Simulation summary

Q: What does ωB97M-V//ωB97X-D3(BJ) give for the gas-phase dissociative ionization e⁻ + IrCp(CO)(PH3) → Ir(CO)(PH3) + Cp⁺ + 2 e⁻ (remark: not checked against measurements)?
A: The thermochemical threshold energy at 0 K is 12.14 eV.

Q: What does CCSD(T)//ωB97X-D3(BJ) give for NiS(g) + e⁻ → Ni(g) + S⁻(g) (remark: not checked against measurements; some of this molecule's thresholds have a large triples correction)?
A: The thermochemical threshold energy at 0 K is 1.45 eV.

Task: estimate the ωB97M-V//ωB97X-D3(BJ) result for the gas-phase dissociative electron attachment e⁻ + SiCpMe3 → SiMe3 + Cp⁻ (remark: not checked against measurements).
Answer: thermochemical threshold energy at 0 K 1.52 eV

Task: estimate the r2SCAN-D4//ωB97X-D3(BJ) result for the gas-phase dissociative electron attachment e⁻ + hfac → CF3C(O)CHCO⁻ + CF3 (parent molecule: the neutral radical of the hexafluoroacetylacetonato ligand) (remark: not checked against measurements).
Answer: thermochemical threshold energy at 0 K -0.50 eV

Task: estimate the r2SCAN-D4//ωB97X-D3(BJ) result for the gas-phase ion-pair formation e⁻ + As(SiMe3)Cl2 → As(SiMe3)Cl⁺ (rearranged) + Cl⁻ + e⁻ (remark: not checked against measurements).
Answer: thermochemical threshold energy at 0 K 7.51 eV

Task: estimate the ωB97M-V//ωB97X-D3(BJ) result for the gas-phase dissociative electron attachment e⁻ + WClBr4 → WBr4 + Cl⁻ (remark: not checked against measurements).
Answer: thermochemical threshold energy at 0 K -1.04 eV

Task: estimate the ωB97M-V//ωB97X-D3(BJ) result for the gas-phase dissociative ionization e⁻ + B(O)Me → BMe + O⁺ + 2 e⁻ (remark: not checked against measurements; unsure, as CCSD(T) disagrees).
Answer: thermochemical threshold energy at 0 K 23.01 eV

Task: estimate the PBE0-D3(BJ)//ωB97X-D3(BJ) result for electron-impact ion-pair formation from gas-phase SiClBrI giving SiClBr⁺ and I⁻ (remark: not checked against measurements).
Answer: thermochemical threshold energy at 0 K 7.95 eV

Q: What does CCSD(T)//ωB97X-D3(BJ) give for the gas-phase dissociative ionization e⁻ + NH2Cl → NH2⁺ + Cl + 2 e⁻ (remark: not checked against measurements)?
A: The thermochemical threshold energy at 0 K is 13.64 eV.

Q: What does r2SCAN-D4//ωB97X-D3(BJ) give for the gas-phase dissociative ionization e⁻ + NiPr → iPr + N⁺ + 2 e⁻ (parent molecule: isopropylnitrene) (remark: not checked against measurements)?
A: The thermochemical threshold energy at 0 K is 17.81 eV.

Q: What does r2SCAN-D4//ωB97X-D3(BJ) give for the process e⁻ + SnCl(NH2)3 → SnCl(NH2)2 + NH2⁻ (dissociative attachment, gas phase) (remark: not checked against measurements)?
A: The thermochemical threshold energy at 0 K is 2.24 eV.

Q: What does PBE0-D3(BJ)//ωB97X-D3(BJ) give for the gas-phase dissociative ionization e⁻ + ZrF4(SMe2) → ZrF3(SMe2) + F⁺ + 2 e⁻ (remark: not checked against measurements)?
A: The thermochemical threshold energy at 0 K is 23.99 eV.

Q: What does ωB97M-V//ωB97X-D3(BJ) give for the gas-phase ion-pair formation e⁻ + Ir(iPr-amd)(CO) → Ir(iPr-amd)⁻ (rearranged) + CO⁺ + e⁻ (iPr-amd: N,N'-diisopropylacetamidinato) (remark: not checked against measurements; includes a large, rough spin-orbit shift; a ground state's spin is unsure)?
A: The thermochemical threshold energy at 0 K is 16.45 eV.

Q: What does PBE0-D3(BJ)//ωB97X-D3(BJ) give for the gas-phase electron-impact dissociative ionization HfBr3 + e⁻ → Br⁺ + HfBr2 + 2e⁻ (remark: not checked against measurements)?
A: The thermochemical threshold energy at 0 K is 16.31 eV.

Q: What does B2GP-PLYP-D3(BJ)//ωB97X-D3(BJ) give for the reaction MoCl(OH)(g) + e⁻ → MoCl⁺(g) + OH⁻(g) + e⁻ (remark: not checked against measurements)?
A: The thermochemical threshold energy at 0 K is 10.38 eV.

Task: estimate the CCSD(T)//ωB97X-D3(BJ) result for electron-impact dissociative attachment of RhF4 gas forming RhF3 and F⁻ (remark: not checked against measurements).
Answer: thermochemical threshold energy at 0 K -0.66 eV

Q: What does r2SCAN-D4//ωB97X-D3(BJ) give for the gas-phase ion-pair formation e⁻ + Al(allyl)Me2 → AlMe2⁺ + allyl⁻ + e⁻ (remark: not checked against measurements)?
A: The thermochemical threshold energy at 0 K is 8.60 eV.

Task: estimate the r2SCAN-D4//ωB97X-D3(BJ) result for the gas-phase dissociative electron attachment e⁻ + Al(Me-amd) → Al + Me-amd⁻ (Me-amd: N,N'-dimethylacetamidinato) (remark: not checked against measurements).
Answer: thermochemical threshold energy at 0 K 2.60 eV

Task: estimate the r2SCAN-D4//ωB97X-D3(BJ) result for the gas-phase dissociative electron attachment e⁻ + ZnMe2 → ZnMe + CH3⁻ (remark: not checked against measurements).
Answer: thermochemical threshold energy at 0 K 3.07 eV

Q: What does ωB97M-V//ωB97X-D3(BJ) give for the gas-phase electron-impact dissociative ionization CHF2O + e⁻ → O⁺ + CHF2 + 2e⁻ (parent molecule: difluoromethoxy radical) (remark: not checked against measurements; unsure, as CCSD(T) disagrees)?
A: The thermochemical threshold energy at 0 K is 18.12 eV.

Task: estimate the r2SCAN-D4//ωB97X-D3(BJ) result for the gas-phase dissociative ionization e⁻ + SnPhCl3 → SnCl3⁺ + Ph + 2 e⁻ (remark: not checked against measurements).
Answer: thermochemical threshold energy at 0 K 11.72 eV

Task: estimate the ωB97M-V//ωB97X-D3(BJ) result for the gas-phase dissociative electron attachment e⁻ + MnMe(CO)2 → Mn(CO)2⁻ + CH3 (remark: not checked against measurements; a ground state's spin is unsure; spin-contaminated).
Answer: thermochemical threshold energy at 0 K 1.74 eV

Task: estimate the CCSD(T)//ωB97X-D3(BJ) result for the gas-phase EI fragmentation SbCl3(PH3) + e⁻ → [SbCl2(PH3)]⁺ + Cl + 2e⁻ (remark: not checked against measurements).
Answer: thermochemical threshold energy at 0 K 10.16 eV

Q: What does r2SCAN-D4//ωB97X-D3(BJ) give for electron-impact ion-pair formation from gas-phase RhF(OH) giving Rh(OH)⁺ and F⁻ (remark: not checked against measurements; a ground state's spin is unsure)?
A: The thermochemical threshold energy at 0 K is 9.49 eV.